Calculations on SiCl4 adsorbed on bare amorphous HfO2 (coverage 0.84 per nm², intact) with r2SCAN+rVV10 (remark: one small patch, and a learned potential made the glass; at best metastable, as a reacted form is lower in r2SCAN+rVV10) yield a shortest bond from adsorbate Cl to surface Hf of 2.66 Å, a shortest bond from adsorbate Si to surface O of 1.70 Å and a largest change in Si-Cl bond length on adsorption of 0.227 Å.